We ran HSE on a (10-10) film of WRu5 (about 8 Å thick ({11-20} on the underlying hexagonal axes), with Co for the outermost Ru) and found that its calculated E_g is 0.00 eV. When the (110) surface of Cs2AgRhF6 (Fm-3m) (6.2 Å film) is calculated with HSE, the surface energy is 0.33 J/m2. When trigonal In₂Al₄P₅As (P3m1, no. 156) is calculated with HSE, the calculated largest E_g near the Fermi energy is 2.153 eV and the calculated E_LUMO − E_HOMO is 2.153 eV. When the (112̄0) face of hexagonal SrGa₅ (P6/mmm, no. 191) (11.4 Å slab) is calculated with optB88-vdW (remark: doubtful), the mean density of states in a window of roughly ±0.2 eV centred on E_F is 0.510 states/eV per atom. We ran r²SCAN+D3(BJ) on a two-dimensional structure of rhombohedral zirconium ditelluride (R3̄m, no. 166) (number of layers: 1) and found that its formation energy from the elements is -0.95 eV per atom. When the (110) face of cubic LaPt (Fm3̄m, no. 225) (16.8 Å slab) is calculated with sX-LDA, the calculated E_g is 0.00 eV. Experiment gives bulk LaPt (Cmcm) a band gap of 0 eV (a metal, no gap). When Sn incorporated on the Ga sublattice (Sn_Ga) (site 1 of 3) in hexagonal ordered In₀.₂₅Ga₀.₇₅Te (P6₃mc, no. 186) (substitution level 1/18) is calculated with r²SCAN+D3(BJ), the substitutional energy is 1.16 eV. When trigonal HgZn₅S₃Te₃ (P3m1, no. 156) is calculated with r²SCAN, the lattice parameter a is 4.106 angstrom and the lattice constant c is 20.51 angstrom. We ran HSE on a neutral vacant I site (Va_I) in a sheet of YInI₆ (32-site supercell) and found that its electron affinity χ is 4.61 eV. We ran DFT-LDA on a neutral Ge self-interstitial (Geᵢ) in monoclinic WGeAs (C2/m, no. 12) (pure-element reservoirs, 36-atom supercell) (remark: doubtful: it includes the strain energy of another functional's geometry) and found that its defect formation enthalpy ΔH_f is 3.48 eV. When a (001) thin film of platinum pernitride (roughly 12 Å in thickness, outermost N sites occupied by P) is calculated with GGA-PBEsol, the mean density of states in a window of roughly ±0.2 eV centred on E_F is 0.349 states/eV per atom. We ran optB88-vdW on Ba2AuSb (Fm-3m) and found that its V/N is 36.1 A^3/atom. When the (101) face of tetragonal NaTlO₂ (I4₁/amd, no. 141) (8.5 Å slab) is calculated with GAM, the ionisation energy is 4.73 eV. We ran LAK on tetragonal ordered Zr₀.₅Ti₀.₅NH (P4mm, no. 99) (remark: doubtful: it includes the strain energy of another functional's geometry) and found that its mixing enthalpy with respect to P4/nmm ZrNH and P4/nmm TiNH is 30.36 meV atom⁻¹. We ran r²SCAN on the (110) face of tetragonal silver aluminate (I4̄2d, no. 122) (5.2 Å slab) and found that its electron affinity χ is 4.14 eV. We ran r²SCAN on the (100) face of monoclinic Hf₂Se₃ (P2₁/m, no. 11) (12.7 Å slab) and found that its avg. NN distance r_NN is 2.643 angstrom, its film thickness measured between the outermost atomic centers is 12.53 angstrom and its shortest interatomic distance is 2.546 angstrom. When NbCo2Cu (Fm-3m) is calculated with r²SCAN, the mean density of states in a window of roughly ±0.2 eV centred on E_F is 0.340 states/eV per atom and the Fermi velocity averaged over the Fermi surface is 3.370 10⁵ m/s. When orthorhombic Nb₂Pd (Fmmm, no. 69) is calculated with r²SCAN, the mean density of states in a window of roughly ±0.4 eV centred on E_F is 0.720 states/eV per atom. We ran GGA-PBEsol on Co2Ni3PtCu8 (C2) and found that its mean density of states in a window of roughly ±0.4 eV centred on E_F is 0.923 states/eV per atom, its spin polarization around the Fermi energy is -47.52 %, its max. atomic spin moment m_s is 1.703 μ_B and its mixing enthalpy with respect to Immm CoPt₂Cu₄ and Immm CoNi₂Cu₄ is 1.454 meV atom⁻¹. We ran r²SCAN+SOC on the (001) face of cubic Sr₂P (Fd3̄m, no. 227) (12.5 Å slab) and found that its workfunction is 2.68 eV. We ran HSE on a neutral vacant Al site (Va_Al) in hexagonal LaPt₃Al₂ (P6/mmm, no. 191) (36-site supercell) and found that its mean density of states in a window of roughly ±0.4 eV centred on E_F is 0.313 states/eV per atom. We ran r²SCAN+D3(BJ) on rhombohedral ZrSHBr (R3m, no. 160) and found that its lattice parameter a is 3.546 angstrom, its lattice constant c is 19.79 angstrom, its mass density is 4.721 g/cc, its avg. NN distance r_NN is 2.354 angstrom and its mean interlayer spacing ⟨d⟩ is 6.596 angstrom. When tetragonal UReO₆ (P4/mmm, no. 123) is calculated with GGA-PBEsol, the mean density of states in a window of roughly ±0.4 eV centred on E_F is 0.611 states/eV per atom and the mixing enthalpy with respect to Pm3̄m UO₃ and Pm3̄m ReO₃ is 145.0 meV atom⁻¹. We ran r²SCAN+D3(BJ) on Bi incorporated on the Hf sublattice (Bi_Hf) (13-fold site) in tetragonal Hf₃Te₂ (I4/mmm, no. 139) (substitution level 1/15) and found that its lattice parameter a is 3.729 angstrom, its lattice constant c is 18.21 angstrom, its average distance from the impurity site to the 13 nearest atoms is 3.356 angstrom and its relative change in volume per atom is 2.785 %.